{"compound": "antiferroelectric PZO", "method": "hybrid DFT (HSE06)", "calculated energy band gap [eV]": 3.93}
{"compound": "CsYSe2", "space_group": "R-3m", "method": "hybrid DFT (HSE06)", "calculated Eg^dir [eV]": 3.46, "calculated band gap including spin-orbit coupling [eV]": 2.53}
{"compound": "Nb2Co3Ge", "space_group": "P63/mmc", "system": "(10-10) surface, no spin", "method": "DFT (PBEsol)", "work function Φ [eV]": 4.82}
{"compound": "Lu3Fe7Co2", "space_group": "R-3m", "system": "(11-20)-oriented surface", "method": "DFT (r2SCAN)", "surface formation energy [J/m²]": 2.01}